When NiRu (space group P4/mmm) is calculated with DFT (r2SCAN), the ΔE_f is 0.18 eV atom⁻¹.

We ran M06 on CdK2SiS3Te (space group Cm) (in the Ag2CdSiS3Te lattice) and found that its calculated minimum direct band gap is 2.982 eV.

We ran DFT (LDA) on InAl3P3Sb (space group Pmm2) (-1.5% biaxial strain in the (001) plane) and found that its average volume per atom is 22.7 Å³ per atom.

We ran HISS on AlNaSe2 (space group C2/c) ((001) biaxial strain, ε = -1.6%) (remark: without LO-TO splitting) and found that its highest optical phonon frequency at Γ is 436 cm-1.

When TaPd2Ni (space group P4/mmm) (-1.2% biaxial strain in the (001) plane) is calculated with DFT (PBEsol), the magnetization M is 0.06 μB per atom.

When L10 MnPt (biaxially strained by +2.25% in the (110) plane, cell otherwise fixed) is calculated with PBEsol+SOC, the magnetization M is 0.00 μB per atom.

When Ga2InPSb2 (space group P3m1) (pressure: 4 GPa) is calculated with DFT (r2SCAN), the unit cell dimension a is 4.178 Å, the unit-cell parameter c is 10.39 Å, the ρ_calc is 5.587 g/cc, the mean nearest-neighbour (NN) spacing is 2.502 Å, the minimum first-shell distance around Sb is 2.580 Å and the longest Sb bond length in the first coordination shell is 2.744 Å.

When CaY2Au3 (space group P4/mmm) is calculated with DFT (PBEsol), the incompressibility is 76 GPa.

We ran DFT (r2SCAN) on Al2CO (space group R-3m) (+2.25% biaxial strain in the (10-10) plane, other dimensions held) and found that its strain energy is 14.48 meV/atom and its ⟨σ_∥⟩ (tension positive) is 10.14 GPa.

We ran DFT (LDA) on Mo4S7Se (space group Cm) (remark: doubtful: it includes the strain energy of another functional's geometry) and found that its ΔE_f is -1.04 eV atom⁻¹.

When Ru2Sc3Mg (space group P4/mmm) is calculated with SCAN, the average volume per atom is 18.8 Å³ per atom.

We ran DFT (PBEsol) on YNaSSe (space group Cmmm) and found that its average volume per atom is 23.3 Å³ per atom.